Computed values

| Crystal | System | Method | Remark | Result |
|---|---|---|---|---|
| OH/4H-SiC(0001) (1 ML, Si on-top sites) | band of the bend of OH bonded to Si (the lower in wavenumber of 2 such; 11 modes per cell), simulation cell of 1.0 nm² | DFT (PBEsol) | not checked against measurements; an idealized termination | IR band intensity per simulation cell (electric field along the surface normal) 0.0 km/mol |
| F-covered amorphous HfO2 (6.7 F nm⁻²) | band of the skeletal bend at Hf bonded to five F and O (mixed with the skeletal bend at Hf bonded to two F and four O; 2 modes per cell), simulation cell of 1.2 nm² | DFT (PBEsol) | not checked against measurements; one small patch, and a learned potential made the glass; less sure, as it couples to atoms that were held; rough, from few k-points | IR intensity per cell summed over both in-plane directions 60 km/mol |
| slab of Si(001) with an otherwise unterminated 2×1 surface | band of the Si-H stretch of SiH bonded to three Si (one mode per cell) at the reacting site after the step SiH2* → SiH* + H* (bridging neighbouring atoms of two dimers in one row (Si and Ge)), simulation cell of 2.4 nm² | DFT (PBEsol) | not checked against measurements; the product may have lower forms | IR band intensity per simulation cell (electric field along the surface normal) 8.0 km/mol |
| a-SiO2 with 4.1 surface OH sites per nm² | band of the O-H stretch of hydrogen-bonded OH bonded to Si (one mode per cell) at the reacting site after the step O-H* + O-MoCl4* → (O)2MoCl3* + HCl (earlier: MoCl5 binds at O-H and loses Cl as HCl), simulation cell of 1.5 nm² | DFT (PBEsol) | not checked against measurements; one small patch, and a learned potential made the glass; the product may have lower forms | IR band intensity per simulation cell (electric field along the surface normal) 51 km/mol |
| hydroxylated bixbyite-type In2O3(111) (3.4 bridging OH nm⁻²) | band of the bend of OH bonded to three In (the higher in wavenumber of 2 such; one mode per cell) at the reacting site after the step O-H* + HfCl4 → O-HfCl3* + HCl, simulation cell of 1.8 nm² | DFT (PBEsol) | not checked against measurements; the product may have lower forms | IR band intensity per simulation cell (electric field along the surface normal) 0.0 km/mol |
| hydroxyl-covered (0001) face of alpha-Al2O3 with 15.3 bridged OH groups/nm² | band of the O-H stretch of hydrogen-bonded OH bonded to two Al and Hf (2 modes per cell) at the reacting site before the step O-H* + O-HfCl3* → (O)2HfCl2* + HCl (earlier: HfCl4 binds at O-H and loses Cl as HCl), simulation cell of 1.4 nm² | DFT (PBEsol) | not checked against measurements | IR band intensity per simulation cell (electric field along the surface normal) 10 km/mol |
| bare Ge(100), with buckled dimers (p(2×2)) | band of the Hf-Cl stretch of Cl bonded to Ge and Hf (one mode per cell) at the reacting site after the step HfCl4 → HfCl3* + Cl*, 1.3 nm² cell | r2SCAN+rVV10 | not checked against measurements; this method's intensities are noisy on Si and Ge, and weak ones by twofold or more; the product may have lower forms | IR band intensity per simulation cell (electric field along the surface normal) 0.5 km/mol |
| (OH + H)/AlN(10-10) at full coverage (one OH atop each surface Al, one H atop each surface N) | band of the torsion of OH bonded to Al (6 modes per cell), simulation cell of 0.9 nm² | DFT (PBEsol) | not checked against measurements; less sure, as it couples to atoms that were held; rough, from few k-points | IR intensity per cell summed over both in-plane directions 150 km/mol |
| (0001) face of beta-Si3N4 carrying 6.0 NH2 sites and 6.0 NH sites per nm² | band of the bend of NH bonded to two Si (the higher in wavenumber of 2 such; 2 modes per cell) at the reacting site before the step N-H* + MoCl5 → N-MoCl4* + HCl, simulation cell of 1.5 nm² | DFT (PBEsol) | not checked against measurements; rough, from few k-points | IR intensity per cell summed over both in-plane directions 430 km/mol |
| fluorinated rutile SnO2(110), with 4.7 terminal F and 4.7 bridging F per nm² | band of the Sn-F stretch of F bonded to Sn (6 modes per cell), simulation cell of 1.3 nm² | DFT (PBEsol) | not checked against measurements | IR band intensity per simulation cell (electric field along the surface normal) 120 km/mol |
| pristine Cu(111) slab | band of the bend of CH bonded to two C (mixed with the skeletal bend at C bonded to two C and N; the 8th highest in wavenumber of 8 such; one mode per cell) at the reacting site after the step aniline → NHPh* + H* (aniline dissociates at a bond to H), simulation cell of 0.9 nm² | DFT (PBEsol) | not checked against measurements; the product may have lower forms | IR band intensity per simulation cell (electric field along the surface normal) 37 km/mol |
| hydroxylated β-Ga2O3(010) surface with 5.8 terminal and 5.8 bridging OH groups per nm² | band of the bend of OH bonded to two Ga (the highest in wavenumber of 6 such; 2 modes per cell), simulation cell of 1.4 nm² | DFT (PBEsol) | not checked against measurements; rough, from few k-points | IR intensity per cell summed over both in-plane directions 680 km/mol |